At the r²SCAN+U level, PbNiF6 (R-3) shows a formation energy of -2.2 eV/atom.